We ran HSE on the (11-20) surface of KMnSbI6 (P312) (11.3 Å slab) and found that its γ_surf is 0.1 J m-2.
We ran r²SCAN on the (110) surface of Zr3Mn2Zn (P4/mmm) (4.5 Å slab) (remark: doubtful: it includes the strain energy of another functional's geometry) and found that its γ_surf is 1.5 J m-2.
We ran r²SCAN on the (11-20) surface of AuAg (P-6m2) (8.6 Å slab) and found that its density of electronic states g(E) within roughly 0.2 eV on either side of the Fermi level is 0.329 states/eV per atom.
When neutral antisite phosphorus on the arsenic sublattice in La8As3PSe4 (R-3m) (32-atom cell, μ_i = μ_i(pure element)) is calculated with r²SCAN, the formation energy is -0.1 eV.